Computed values

Q: What does r²SCAN+SOC give for orthorhombic InGa2N2As(100) (space group Imm2) (3.4 Å film)?
A: The E_vac − E_VBM is 4.48 eV.

Task: estimate the HSE06+D3 result for a 2D sheet of monoclinic AuNbS3 (space group P2_1/m) (1 layer).
Answer: E_vac − E_VBM 6.01 eV

Task: estimate the r2SCAN meta-GGA result for rhombohedral CaZnAsH(11-20) (space group R-3m) (6.1 Å film).
Answer: E_vac − E_VBM 4.29 eV

Q: What does HSE06 hybrid DFT give for a 2D sheet of InBiS?
A: The E_vac − E_VBM is 5.15 eV.

Task: estimate the MS0 result for cubic NaLi2Sb(110) (space group Fm-3m) (16.7 Å film).
Answer: E_vac − E_VBM 3.80 eV

Q: What does DFT (PBEsol) give for the (11-20) surface of K4HgP2 (space group R-3m) (8.4 Å film)?
A: The E_vac − E_VBM is 2.82 eV.

Task: estimate the HSE06 hybrid DFT result for monoclinic Cd4HgSeTe4(010) (space group Cm) (9.1 Å film).
Answer: E_vac − E_VBM 5.74 eV

Task: estimate the MS1 result for a 2D sheet of monoclinic MnNi2S6 (space group C2/m) (2 layers).
Answer: E_vac − E_VBM 5.85 eV

Q: What does DFT (PBEsol) give for a (110) surface slab of ordered Hg0.5Zn0.5S (about 8 Å thick (on the ordered crystal's own axes), with Se for the outermost S)?
A: The E_vac − E_VBM is 5.67 eV.

Task: estimate the HSE06 hybrid DFT result for the (100) surface of GaAlNAs (space group Pmn21) (3.5 Å film).
Answer: E_vac − E_VBM 6.03 eV

Q: What does AM05 give for monoclinic RbKSb2S4(100) (space group C2) (7.6 Å film)?
A: The E_vac − E_VBM is 3.88 eV.

Task: estimate the HSE06 hybrid DFT result for orthorhombic Cu2SiSe3(010) (space group Imm2) (11.5 Å film).
Answer: E_vac − E_VBM 5.00 eV

Q: What does DFT (PBEsol) give for the (11-20) surface of BaTiF6 (space group R-3m) (11.1 Å film)?
A: The E_vac − E_VBM is 9.03 eV.

Task: estimate the DFT-LDA result for the (010) surface of AlBN2 (space group Pc) (5.6 Å film).
Answer: E_vac − E_VBM 5.34 eV

Task: estimate the DFT (PBEsol) result for the (11-20) surface of Ba2AgAuAs2 (space group P-6m2) (9.1 Å film).
Answer: E_vac − E_VBM 3.47 eV

Task: estimate the r2SCAN meta-GGA result for monoclinic Sc3AsTe3(010) (space group P2_1/m) (7.9 Å film).
Answer: E_vac − E_VBM 5.12 eV

Q: What does DFT-LDA give for the (010) surface of LiSeAsS (space group Cm) (13.2 Å film)?
A: The E_vac − E_VBM is 5.40 eV.

Task: estimate the DFT (PBEsol) result for trigonal Fr2ThI6(10-10) (space group P-3m1) (14.5 Å film).
Answer: E_vac − E_VBM 5.55 eV

Q: What does HLE17 give for Te on the S site (site 1 of 3) in a sheet of ordered PtS1.5Se0.5 (16.7% Te) (remark: doubtful)?
A: The E_vac − E_VBM is 6.80 eV.

Q: What does HSEsol give for tetragonal VGeSb(100) (space group P4/nmm) (3.6 Å film)?
A: The E_vac − E_VBM is 4.54 eV.

Q: What does sX-LDA give for inverse perovskite Ba3GeO(100) (space group Pnma) (11.3 Å film)?
A: The E_vac − E_VBM is 2.08 eV.

Q: What does HSE06 hybrid DFT give for trigonal Ca2CdO3(10-10) (space group P-3m1) (8.8 Å film)?
A: The E_vac − E_VBM is 4.02 eV.

Task: estimate the r2SCAN meta-GGA result for the (110) surface of SnGe3 (space group Pmm2) (10.6 Å film, hydrogen-capped).
Answer: E_vac − E_VBM 4.65 eV

Q: What does DFT (PBEsol) give for the (010) surface of InAl3AsSb3 (space group Cm) (6.5 Å film)?
A: The E_vac − E_VBM is 4.98 eV.

Task: estimate the DFT-LDA result for a sheet of HgTeSe2.
Answer: E_vac − E_VBM 5.58 eV

Task: estimate the HSE06 hybrid DFT result for orthorhombic Ge2Si(110) (space group Cmc2_1) (11.8 Å film, hydrogen-capped).
Answer: E_vac − E_VBM 4.78 eV

Q: What does DFT (PBEsol) give for monoclinic Ba2Cu2Cd2S5(100) (space group C2/m) (6.6 Å film)?
A: The E_vac − E_VBM is 3.46 eV.

Task: estimate the DFT-LDA result for a 2D sheet of rhombohedral Bi2Se2Te (space group R3m) (2 layers) (remark: doubtful).
Answer: E_vac − E_VBM 5.20 eV

Task: estimate the r2SCAN meta-GGA result for the (010) surface of Mn3ReO6 (space group P21/c) (5.2 Å film) (remark: not the ground state).
Answer: E_vac − E_VBM 4.77 eV

Task: estimate the r2SCAN meta-GGA result for rhombohedral NiCuF6(11-20) (space group R-3) (9.7 Å film) (remark: doubtful).
Answer: E_vac − E_VBM 9.30 eV

Task: estimate the DFT (PBEsol) result for the (11-20) surface of CdZn3Te4 (space group R3m) (4.4 Å film).
Answer: E_vac − E_VBM 5.39 eV

Task: estimate the MS-B86bl result for a 2D sheet of monoclinic HfPtS4 (space group C2/m) (1 layer).
Answer: E_vac − E_VBM 6.18 eV